First-principles data

HSE06 predicts that neutral tellurium on the chromium site in rhombohedral CrCsTe<sub>2</sub> (R-3m) (28-site supercell, all Δμ = 0 relative to the elemental phases) (remark: doubtful: it includes the strain energy of another functional's geometry) has a ΔE<sub>f</sub> of 2.58 eV.